Calculations on BiLi₂PSr₂ in P6̄m2, hexagonal with r2SCAN meta-GGA yield a harmonic average of the effective mass of holes over crystal directions of 0.253 m0. With WC, we obtain for Cl₆InNa₂Sc in R3, rhombohedral a harmonic average of the effective mass of holes over crystal directions of 3.168 m0. With DFT (PBEsol), we obtain for CsMg₂NaSb₂ in P3̄m1, trigonal a harmonic average of the effective mass of holes over crystal directions of 0.631 m0, a Hill-averaged shear modulus G_H of 15.81 GPa, a VRH-averaged elastic modulus E of 38.97 GPa, an elastic constant C11 of 57.43 GPa and an elastic constant C12 of 18.43 GPa. With DFT (PBEsol), we obtain for CaMg₂Sb₂ in P3̄m1, trigonal (+3% biaxial strain parallel to (0001)) a harmonic average of the effective mass of holes over crystal directions of 0.187 m0, a strain energy of 14.04 meV per atom and an avg. in-plane stress (+ = tension) of 2.585 GPa. Calculations on RbRhSe₂ in R3m, rhombohedral with DFT (PBEsol) yield a harmonic average of the effective mass of holes over crystal directions of 1.203 m0, a Hill-averaged shear modulus G_H of 29.63 GPa, a VRH-averaged elastic modulus E of 76.00 GPa, an elastic constant C11 of 112.2 GPa and an elastic constant C12 of 44.60 GPa. Calculations on Ba₂GeO₆Ti in Fm3̄m, cubic with DFT-LDA (remark: doubtful) yield a harmonic average of the effective mass of holes over crystal directions of 1.077 m0. Calculations on Ga₃N₇Sc₄ in R3̄m, rhombohedral with vdW-DF2 yield a harmonic average of the effective mass of holes over crystal directions of 0.579 m0. With r2SCAN meta-GGA, we obtain for S₂TeZn₃ in P3m1, trigonal a harmonic average of the effective mass of holes over crystal directions of 0.294 m0. Calculations on MgAg2SnS4 in I-42m with vdW-DF yield a harmonic average of the effective mass of holes over crystal directions of 0.431 m0. With PBEsol+D3, we obtain for AlB₂InP₄ in Pmm2, orthorhombic (remark: doubtful) a harmonic average of the effective mass of holes over crystal directions of 0.392 m0. With r2SCAN+D3(BJ), we obtain for Br₃ClS₄Zr₂ in P1, triclinic a harmonic average of the effective mass of holes over crystal directions of 1.866 m0. With r2SCAN meta-GGA, we obtain for K2Na4BiAs in Pmm2 (remark: doubtful: the gap is so narrow that the bands may be inverted) a harmonic average of the effective mass of holes over crystal directions of 0.189 m0.